First-principles data

Fe₂WMoS₈ in #44 by rev-vdW-DF2 → net spin moment 0.21 μB per atom